Simulation summary

NiZn8 (space group I4/mmm) / r²SCAN / Ni-3d N(EF) per eV per Ni atom 0.27 / Zn-3d N(EF) per eV per Zn atom 0.005
trigonal Zr2AuZn6 (space group P-3m1) / r²SCAN / Zr-4d N(EF) per eV per Zr atom 1.35 / Au-5d N(EF) per eV per Au atom 0.16 / Zn-3d N(EF) per eV per Zn atom 0.013